Simulation summary

We ran r2SCAN+D4 on silver indium ditelluride (AgInTe2) (space group P-4m2) and found that its ΔE relative to I-42d is 9.52 meV/atom.
We ran LDA (VWN) on silicon(IV) sulfide (SiS2) (space group P6_3/mmc) (remark: doubtful: it includes the strain energy of another functional's geometry) and found that its ΔE relative to I-42d is 453.9 meV/atom.
When LiAgF2 (space group R-3m) is calculated with PBE+D3(BJ) (remark: doubtful: it includes the strain energy of another functional's geometry), the ΔE relative to I-42d is -50.74 meV/atom.
We ran non-SCC DFTB (tight binding) on α-cristobalite silicon(IV) oxide and found that its ΔE relative to I-42d is 0.630 meV/atom.
We ran revPBE+D3(BJ) on CuPt-type copper thiogallate and found that its ΔE relative to I-42d is 134.5 meV/atom.
When CuInS2 (space group P3m1) is calculated with MS2 (remark: doubtful: it includes the strain energy of another functional's geometry), the ΔE relative to I-42d is 76.88 meV/atom.
We ran DFT (PBE) on cadmium tin diarsenide (CdSnAs2) (space group P-4m2) (remark: doubtful: it includes the strain energy of another functional's geometry) and found that its ΔE relative to I-42d is 23.46 meV/atom.
When CGSe (CuGaSe2) (space group P4/mmm) is calculated with DFT (r2SCAN) (remark: doubtful: it includes the strain energy of another functional's geometry), the ΔE relative to I-42d is 274.0 meV/atom.
When copper indium ditelluride (CuInTe2) (space group P4/mmm) is calculated with PET-MAD-S 1.6 (machine-learned potential), the ΔE relative to I-42d is 277.8 meV/atom.
When germanium disulphide (GeS2) (space group Pa-3) is calculated with DFT (r2SCAN) (remark: doubtful: it includes the strain energy of another functional's geometry), the ΔE relative to I-42d is 462.3 meV/atom.
When silver thioaluminate (AgAlS2) (space group R3m) is calculated with PBE+D3(BJ), the ΔE relative to I-42d is 2.03 meV/atom.